cubic WCo7 [#225]
functional: PET-OMat-S (machine-learned potential)
longitudinal speed of sound in a polycrystal: 5.457 km/s
transverse speed of sound in a polycrystal: 3.087 km/s
elastic Debye temperature: 455.3 K

cubic PdAl2 [#225]
functional: PET-OMat-S (machine-learned potential)
longitudinal speed of sound in a polycrystal: 5.191 km/s
transverse speed of sound in a polycrystal: 2.056 km/s
elastic Debye temperature: 267.2 K

zinc-blende beryllium selenide [#216]
functional: PET-MAD-S 1.6 (machine-learned potential)
longitudinal speed of sound in a polycrystal: 5.970 km/s
transverse speed of sound in a polycrystal: 3.630 km/s
elastic Debye temperature: 462.4 K

Co2NiRuAl4 [Pmm2]
functional: DFT-PBEsol
longitudinal speed of sound in a polycrystal: 7.209 km/s
transverse speed of sound in a polycrystal: 4.168 km/s
elastic Debye temperature: 603.4 K